DFT-HSE06 gives orthorhombic ZrSi2C3 [Imm2] (+1.5% uniaxial strain parallel to [010]) a lattice constant a of 3.209 Å, a lattice constant b of 10.06 Å, a lattice constant c of 4.503 Å, a density of 4.190 g/cm³, a mean distance to the nearest neighbour of 1.930 Å and a shortest distance from C to its first shell of neighbours of 1.877 Å.